| Crystal | Space group | System | Functional | Lattice constant a [Å] | c-axis length [Å] | ⟨d$_{NN}$⟩ (dopant site, 3-fold coordination) [Å] | Relative variation of the volume per atom [%] |
|---|---|---|---|---|---|---|---|
| As1 Ba1 H1 Mg1 | P3m1, trigonal | $\mathrm{S_{As}}$ center, 1 of 9 replaced | r²SCAN | 4.475 | 5.218 | 2.570 | 0.539 |